DFT results

According to RPBE on rescaled r2SCAN geometries, S at a vacancy trap on the Ti sublattice of CTi (Fm-3m) (remark: not checked against measurements; the lowest interstitial has a host atom off its site, which may take a high barrier to reach; in the undisturbed crystal it would dissolve less, bind to vacancies much more strongly and perhaps move faster; the lone vacancy reconstructs, with host C displaced off the lattice sites) has a log10 of the vacancies per host atom needed to trap half of the S (100 °C) of -41.6, a log10 of the vacancies per host atom needed to trap half of the S (400 °C) of -22.7 and a log10 of the vacancies per host atom needed to trap half of the S (800 °C) of -13.9. According to r2SCAN meta-GGA, S at a vacancy trap on the Ru sublattice of Al<sub>3</sub>Ru<sub>2</sub> (I4/mmm) (remark: not checked against measurements) has a log10 of the vacancies per host atom needed to trap half of the S (100 °C) of -45.1, a log10 of the vacancies per host atom needed to trap half of the S (400 °C) of -25.3 and a log10 of the vacancies per host atom needed to trap half of the S (800 °C) of -16.1. At the RPBE on rescaled r2SCAN geometries level, S at a vacancy trap on the Ti sublattice of SiTi (Pnma) (remark: not checked against measurements) shows a log10 of the vacancies per host atom needed to trap half of the S (100 °C) of -38.2, a log10 of the vacancies per host atom needed to trap half of the S (400 °C) of -21.4 and a log10 of the vacancies per host atom needed to trap half of the S (800 °C) of -13.6.